{"formula": "pristine (0001) facet of β-phase Si3N4", "case": "Sn atom (bonded to 4 N, and to N of the surface) of intact adsorbed Sn(NMe2)4, coverage 0.67 per nm²", "xc": "r²SCAN+rVV10", "remark": "the surface is metastable, as it has a lower form", "smallest bonded Sn–N distance [Å]": 2.04, "longest Sn–N bond length [Å]": 2.34, "adsorbate–surface Sn–N bond length [Å]": 2.14, "z − z(top heavy atom of the adsorbate-free surface) [Å]": 1.7}